crystal	case	theory	remark	result
electron-induced loss of a singly charged fluorine cation from gas-phase LaF2 leaving neutral LaF and 2 free electrons	-	PBE0-D3(BJ)//ωB97X-D3(BJ)	not checked against measurements	Eth (thermochemical, 0 K) 23.96 eV
amorphous InGaZnO4 (a-InGaZnO4)	O atom (neighbours Ga at 1.93 Å (which has 4 O), In at 2.16 Å (5 O), In at 2.17 Å (6 O), In at 2.34 Å (6 O); 2.5 Å from the defect) at an O vacancy (charge 0; the missing O was bonded to 3 In and 1 Ga; nearest metals In at 1.8 Å, In at 2.0 Å, In at 2.2 Å, Ga at 2.4 Å and Ga at 3.3 Å)	r²SCAN	such values missed their lab check; a learned potential made the glass; the sign means little, as η is near 1	¹⁷O QCC (C_Q) 3.18 MHz; quadrupolar asymmetry parameter ηQ 0.97
BH* dissociation into B* and H* on F-covered Ir(211) (14.6 F atoms nm⁻²)	slab cell with a surface area of 1.09 nm²	harmonic transition-state theory on r²SCAN+rVV10//rev-vdW-DF2	the same calculation in rev-vdW-DF2 missed its lab check on clean surfaces' barriers; the layer rearranges into a higher form than its reference, and a lower one may exist; an adsorbed state may be short-lived; the layer has a lower arrangement that the search missed; the layer rearranges into a lower form than its reference; the products may have a lower form, or attract	300 °C reverse rate constant per site at unit coverages, log10(k/s⁻¹) 10.5
amorphous In-Ga-O with In:Ga = 1:2	Ga atom (bonded to 5 O; 2.84 Å from the defect) at interstitial H (charge -1; as H on metal; nearest metals In at 1.8 Å, In at 2.0 Å, Ga at 2.8 Å, In at 3.0 Å and In at 3.6 Å)	HSE06 on r²SCAN geometries	such values missed their lab check; a learned potential made the glass; usually not the lowest form at this charge; includes a lasting rearrangement of the glass; the sign means little, as η is near 1	C_Q (e²qQ/h) of ⁷¹Ga 17.3 MHz